{"compound": "FeNi5(010) slab", "space_group": "Cmmm, No. 65", "system": "10.4 Å slab", "method": "PBEsol", "surface energy [J/m²]": 2.6}
{"compound": "LaZn2As2", "space_group": "P-3m1", "system": "(11-20) surface, 8.5 Å film", "method": "PBEsol", "surface energy [J/m²]": 0.8}
{"compound": "Zr8Au(100) slab", "space_group": "I4/mmm, No. 139", "system": "14.3 Å slab", "method": "PET-OMAD-S (machine-learned potential)", "surface energy [J/m²]": 1.8}
{"compound": "Sc2In2GaN5(010) slab", "space_group": "Immm, No. 71", "system": "4.6 Å slab", "method": "r2SCAN", "surface energy [J/m²]": 1.0}
{"compound": "UMoC2", "space_group": "Pnma", "system": "(001) surface, 16.5 Å film", "method": "SG4", "remark": "doubtful: it includes the strain energy of another functional's geometry", "surface energy [J/m²]": 3.4}
{"compound": "Ti2CoIn(100) slab", "space_group": "C2/m, No. 12", "system": "12.3 Å slab", "method": "PBEsol", "surface energy [J/m²]": 1.8}
{"compound": "V3Mo", "space_group": "Cmcm", "system": "(001) surface, 4.3 Å film", "method": "r2SCAN", "surface energy [J/m²]": 2.8}
{"compound": "CsYMnBr6(11-20) slab", "space_group": "P312, No. 149", "system": "7.0 Å slab", "method": "r²SCAN+rVV10", "surface energy [J/m²]": 0.2}